Computed values

AlN (P6<sub>3</sub>mc), primary knock-on aluminum atom, wz structure, 4 N nearest neighbours, 192 atoms at 0 K, kick direction [-0.52 1 -0.48 0.13], angular offset 41° from a neighbour bond, impact parameter 0.4 Å relative to the Al atom 3.1 Å along the path | r²SCAN molecular dynamics (remark: not checked against measurements) | threshold displacement energy for any permanent damage: 59.0 eV | minimum recoil energy to create a vacancy–interstitial pair of either the recoiling atom or another atom: 59.0 eV
cubic Y<sub>2</sub>O<sub>3</sub>, Al at the Y position paired with Al at the Y position (Al<sub>Y</sub>–Al<sub>Y</sub>), global-minimum configuration found for each charge state | HSE06 (remark: not checked against measurements) | hydrostatic strain-induced shift in formation energy for charge state q = 0 at ΔV/V = -1.5%: -365 meV | hydrostatic strain-induced shift in formation energy for charge state q = 0 at ΔV/V = +1.5%: 340 meV | formation energy relative to the unstrained crystal at -2% biaxial strain in the (001) plane, most stable orientation, defect charge 0: -698 meV | formation energy relative to the unstrained crystal at +2% biaxial strain in the (001) plane, most stable orientation, defect charge 0: 318 meV | formation enthalpy change of the defect in charge state 0 with uniaxial loading along [110] to -1% strain, preferred orientation: -195 meV | formation enthalpy change of the defect in charge state 0 with uniaxial loading along [110] to +1% strain, preferred orientation: 27 meV
a-InGaZnO (In:Ga:Zn = 3:1:1), O atom (bonded to 2 In and 2 Ga at 1.89 to 2.44 Å), pristine structure from quench run 8 | r²SCAN (remark: such values missed their lab check; a learned potential made the glass) | ¹⁷O NMR quadrupolar coupling parameter C_Q: -3.23 MHz | quadrupolar asymmetry parameter η<sub>Q</sub>: 0.68
IrSi (Pnma), Mg at the Ir position (Mg<sub>Ir</sub>), chemical-potential range limited by precipitation of the pure elements or by vacancies forming spontaneously, without other compounds as competing phases | r²SCAN (remark: not checked against measurements) | solution energy of Mg under Ir-rich conditions, relative to bulk Mg: 0.70 eV | solution energy of Mg under Si-rich conditions, relative to bulk Mg: -0.77 eV
single magnesium adatom on a bare ZrN(100) surface | r²SCAN+rVV10 (remark: this method missed its lab check on barriers; the program warned about an electronic state) | adatom migration barrier for hopping in the most favourable direction: 0.503 eV
pristine p(2×2)-reconstructed Ge(100) with buckled dimers, C atom (in CH3; bonded to 3 H, and to Ge of the surface) of the adsorbed product of the step InMe3 → InMe2* + Me*, areal coverage of 0.78 per square nanometer | r²SCAN ΔSCF on r²SCAN+rVV10 geometries (remark: its lab check passed, but had no case like this; the product may have lower forms) | E<sub>B</sub>(C 1s) (adsorbate-free surface E<sub>vac</sub> = 0, calibrated to one experimental line): 288.61 eV
C (Fd-3m), interstitial Na at the 30° Shockley partial, Burgers vector 1/6⟨112⟩, line along ⟨110⟩, glide plane (111), core structure: glide set, with its core atoms paired along the line, one defect per 10.1 Å of line | r²SCAN (remark: this method missed its lab check in Si) | binding energy to the dislocation (positive = attractive) at a Fermi level 0.07 eV above the VBM: 9.10 eV | binding energy to the dislocation (positive = attractive) at a Fermi level 4.16 eV above the VBM: 9.62 eV
pristine W(110), C atom (in CO; bonded to O, and to 4 W of the surface) of the adsorbed product of the step W(CO)5* → W(CO)4* + CO* (earlier: W(CO)6 dissociates at its bond to CO), areal coverage of 0.88 per square nanometer | RPBE ΔSCF on r²SCAN+rVV10 geometries (remark: its lab check passed, but had no case like this; the product may have lower forms) | C 1s BE (vs. E<sub>F</sub>, one-point calibration to experiment): 284.69 eV
anatase TiO2 (I41/amd), Al on Ti's site next to F on O's site, charge +1, spin 1/2, about C1 symmetry, nucleus: Ti with 6 O at 1.84 to 2.07 Å, 2.07 Å from the atom with the most spin | r²SCAN on HSE06 geometries (remark: a lower, rearranged state exists; in a test radical the isotropic part was over 25% off the all-electron value) | ⁴⁷Ti isotropic hyperfine coupling constant: 5.00 MHz | A<sub>dip</sub>(⁴⁷Ti) (A∥ = A<sub>iso</sub> + 2A_dip): -0.25 MHz
slab model of the orthorhombic Pca21 ZrO<sub>2</sub> (011) surface (free-standing, 12 cation layers), polarization along c, 1 F⁻ adsorbed on the positive surface and 1 O replaced by F on the negative surface per 38 Å² cell | LDA on r²SCAN+rVV10 geometries (remark: not checked against measurements; the bare film is only metastable) | surface charge-pair formation energy E<sub>f</sub> with respect to the clean film (per pair, HF in, H<sub>2</sub>O out, favorable if negative): -4.763 eV
beta-Ga<sub>2</sub>O<sub>3</sub> (C2/m), Zn at the Ga position paired with Fe at the Ga position (Zn<sub>Ga</sub>–Fe<sub>Ga</sub>), charge 0, spin 2, on the Ga site with 4 O at a mean 1.84 Å and the Ga site with 6 O at a mean 2.00 Å, about C1 symmetry | DD-PBE0 on HSE06 geometries | total spin population on the Fe atoms: 3.63 electrons | total spin population on the Ga atoms: 0.03 electrons | total spin population on the O atoms: 0.34 electrons | total spin population on the Zn atoms: 0.00 electrons
MgSiO<sub>3</sub> (amorphous), one H2O molecule, at one cell's bottleneck, in a ring of 2 Mg, 5 Si and 7 O atoms, centred 1.65 Å from the nearest atom of the undisturbed glass, closest contact H to O 1.65 Å, at the transition state | r²SCAN+rVV10 (remark: a learned potential made the glass; for the intact gas, which may also react with the glass; a lower path may be missing) | QTAIM charge of the molecule: -0.06 e | bond length (maximum over the molecule's bonds): 1.009 Å | largest atomic displacement u<sub>max</sub> (glass atoms only): 0.80 Å | glass deformation energy E<sub>def</sub>: 1.40 eV
gas-phase conversion of HfI<sub>4</sub> to Hf(SiCl<sub>3</sub>)I<sub>3</sub> via silylation by SiHCl<sub>3</sub> with release of HI | ωB97M-V//ωB97X-D3(BJ) (remark: not checked against measurements) | enthalpy of the singlet transition state relative to the separated reactants at 298 K: 181.4 kJ mol⁻¹
reactant complex of the gas-phase abstraction Co(tmeda)Cl2 + NH2 → Co(CH3N(CH2)CH2CH2N(CH3)CH3)Cl2 + NH3, triplet; tmeda: tetramethylethylenediamine | PW6B95-D3(BJ)//ωB97X-D3(BJ) (remark: not checked against measurements; spin-contaminated) | enthalpy relative to the separated reactants at 298 K: -82.9 kJ mol⁻¹
orthorhombic (Pca2_1) HfO<sub>2</sub>(001) ferroelectric capacitor with B-terminated TiB<sub>2</sub>(0001) electrodes at zero bias, single-domain film of 8 cation layers, sharp interfaces, TiB<sub>2</sub> (AlB<sub>2</sub> structure) strained to the film lattice, P relative to cubic fluorite | RPBE on r²SCAN+rVV10 geometries (remark: the same calculation in HSE06 missed its lab check) | p-type SBH (polarization into the interface): 1.61 eV
TaC (Fm-3m), free-standing 1.12 nm thick (100) film, 5 atomic layers | PBEsol on rescaled r²SCAN geometries (remark: not checked against measurements) | E − E<sub>bulk</sub> per atom at 0 K: 0.225 eV atom⁻¹ | excess energy normalized by the nominal surface area at 0 K: 1.83 J/m^2
surface dissociation step CH<sub>3</sub>C(CH<sub>2</sub>)CH<sub>3</sub>* + * → CH<sub>3</sub>C(CH<sub>2</sub>)CH<sub>2</sub>* + H* on Al/Ru-terminated RuAl(110) | RPBE//rev-vdW-DF2 (remark: not checked against measurements) | ΔE<sub>rxn</sub> (species adsorbed separately): -0.33 eV
bare Ir(111), band of the bend of CH bonded to two C and Ru (mixed with the rock of CH2 bonded to two C; the 4th highest in wavenumber of 5 such; 8 modes per cell) at the reacting site after the step Ru(EtCp)2 → C14H17Ru* + H* (Ru(EtCp)2 dissociates at a C-H bond of an ethyl's CH3), 1.0 nm² cell | r²SCAN+rVV10 (remark: the product may have lower forms) | assigned motion's contribution to the vibrational band: 69 %
amorphous In-Ga oxide (In:Ga = 1:1), In atom (bonded to 6 O at 2.00 to 2.31 Å), defect-free, quenched sample 8 | r²SCAN (remark: such values missed their lab check, which had only other elements; a learned potential made the glass) | QCC C_Q for In-115: -294 MHz | quadrupolar asymmetry parameter η<sub>Q</sub>: 0.06
hexagonal La<sub>2</sub>O<sub>3</sub>, Sn at the La position (Sn<sub>La</sub>), net magnetization 0 μB (q = +1), 1 μB (q = 0), metastable geometry for q = 0 | HISS (remark: one charge is never the lowest (negative U); one vibration describes it poorly; the host also self-traps holes; such values missed their lab check) | 0 K emission peak width (FWHM) for capture of a VBM hole by the 0 charge state: 0.42 eV
amorphous In-Zn oxide (In:Zn = 1:2), O atom (of a hydroxyl; neighbours In at 2.12 Å (which has 6 O), In at 2.14 Å (6 O); H at 0.978 Å; 0.98 Å from the defect) at interstitial H (charge +1; as a hydroxyl; nearest metals Zn at 2.3 Å, In at 2.5 Å, In at 2.6 Å, In at 2.8 Å and In at 2.9 Å) | HSE06 on r²SCAN geometries (remark: such values missed their lab check; a learned potential made the glass; the sign means little, as η is near 1) | ¹⁷O NMR quadrupolar coupling parameter C_Q: 5.38 MHz | quadrupolar asymmetry parameter η<sub>Q</sub>: 0.84
a-InGaZnO (In:Ga:Zn = 2:3:1), O atom (neighbours Ga at 1.86 Å (which has 4 O), Zn at 2.15 Å (5 O), In at 2.19 Å (5 O), In at 2.23 Å (6 O); 3.33 Å from the defect) at an O vacancy (charge 0; the missing O was bonded to 2 In and 2 Ga; nearest metals Ga at 1.7 Å, In at 1.9 Å, Ga at 2.6 Å, In at 2.7 Å and Ga at 3.6 Å) | HSE06 on r²SCAN geometries (remark: such values missed their lab check; a learned potential made the glass) | ¹⁷O NMR quadrupolar coupling parameter C_Q: -2.94 MHz | quadrupolar asymmetry parameter η<sub>Q</sub>: 0.38
zinc at the coherent interface between copper (111) and bilayer hexagonal BN, area per solute 0.66 nm², supercell with 1:1 surface cells, rotation angle 0°, in-plane strains in BN of 0.7% and 0.7% | r²SCAN+rVV10 (remark: the same calculation in r2SCAN missed its lab check; an idealized interface, with no sites tried inside the BN; includes a transfer of charge that parted faces wouldn't have) | Rice-Wang strengthening energy per solute atom (positive = strengthening, negative = embrittling), solute remaining on the BN surface: 2.02 eV | change in work of separation per unit area, solute on the BN fracture surface: 0.49 J/m^2
the reaction Cu(hfac)(cod)* → Cu(CF3C(O)CC(CF3)O)(cod)* + H* on Al/Cu-terminated θ-CuAl2(101), cod: 1,5-cyclooctadiene, hfac: hexafluoroacetylacetonate | rev-vdW-DF2 (remark: this method missed its lab check; the surface itself rearranges; the barrier may be too low, as DFT didn't follow the whole path; a much lower path may exist; it probably has a faster way to split) | activation energy from the adsorbed reactant: 1.94 eV | transition-state energy relative to the gas-phase reactant: -0.48 eV
Si(100)(2×1) with two Cl atoms per dimer (one on each Si), etch step (*O)2(*SiCl)SiCl → the surface without it + SiCl2(g) (SiCl2 leaving, with its neighbour's Cl; O inserted in two of its back bonds), computational cell spanning 1.18 nm² in the surface plane | r²SCAN+rVV10 (remark: this method missed its lab check on barriers; a spin crossing wasn't calculated; for the first to leave a perfect terrace; its electronic state is in doubt; other bonds change too; the products lie above the transition state; the saddle covers only part of the step) | forward barrier height ΔE‡: 2.98 eV
CH<sub>3</sub>CHCH<sub>2</sub> adsorbed on the (100) facet of NiAl with Al as the terminating layer | detailed balance with unit sticking on RPBE//rev-vdW-DF2 (remark: the same calculation in rev-vdW-DF2 missed its lab check on binding energies) | lg(k<sub>des</sub>/s⁻¹) at T = 200 °C: 7.2 | lg(k<sub>des</sub>/s⁻¹) at T = 300 °C: 9.0 | lg(k<sub>des</sub>/s⁻¹) at T = 400 °C: 10.2
free-standing rock-salt (Fm-3m) GaN(100) slab with 8 cation layers, 2×2 supercell, 3 H<sub>2</sub>O adsorbed on each surface per 36 Å² cell | r²SCAN+rVV10 (remark: not checked against measurements; it may have no barrier to the lower form; only metastable) | ⟨d<sub>M</sub>–O⟩ for surface μ_4-O: 2.09 Å | mean QTAIM charge of surface O with 4 nearest-neighbour cations: -1.34 e | mean OH–cation bond distance for surface OH with 1 cation neighbour: 1.84 Å | net Bader charge averaged over surface OH units each bonded to 1 metal ion: -0.67 e
clean 4H-SiC (11-20), O atom (bonded to C, and to Si of the surface) of intact adsorbed acetic acid, areal coverage of 0.93 per square nanometer | r²SCAN ΔSCF on r²SCAN+rVV10 geometries (remark: at best metastable, as a reacted form is lower) | E<sub>B</sub>(O 1s) (adsorbate-free surface E<sub>vac</sub> = 0, calibrated to one experimental line): 536.80 eV
Ti at the coincidence interface of Rh(111) with Ti(0001), substituting on the most compressed Rh site, solute coverage 1 atom/1.00 nm², coincidence of 16:13 surface cells, twist angle 13.9°, in-plane strain in Ti of 1.6% and 1.6% | r²SCAN (remark: not checked against measurements; an idealized interface, with no sites tried inside the Ti) | dopant or impurity segregation energy, bulk Rh substitutional site as zero (negative if trapped): 0.30 eV
pristine Pt(111), ordered monolayer of the phosphonic acid C4H11O3P (R-PO(OH)2 → RPO3* + H2, R = butyl) | BEEF-vdW on rev-vdW-DF2 geometries (remark: not checked against measurements; a small difference, which magnifies errors) | energy change per molecule added on taking the packing density from 3.75 to 4.28 per nm² (negative if energy is released): 0.6 eV | energy change per molecule added on taking the packing density from 4.28 to 5.00 per nm² (negative if energy is released): 1.5 eV
the gas-phase protolysis Pt(MeCp)(CH3)3 + PH3 → Pt(CH3)3(PH2) + MeCpH, MeCpH: 1-methylcyclopentadiene | PBE0-D3(BJ)//ωB97X-D3(BJ) (remark: the same calculation in ωB97M-V missed its lab check on transition metals' reaction enthalpies; a species has a lower, rearranged form) | Δ<sub>r</sub>H(298 K): 111.3 kJ mol⁻¹
IrO<sub>2</sub> (P4<sub>2</sub>/mnm), interstitial I (I<sub>i</sub>), most stable site, I next to 3 O and 1 Ir, host Ir displaced off the lattice sites, I taken from I2 gas | PBEsol on rescaled r²SCAN geometries (remark: not checked against measurements; the small cell strains the interstitial, raising its energy) | heat of solution without zero-point correction: 8.24 eV | ZPE-corrected solution energy (ZPE from r2SCAN): 8.27 eV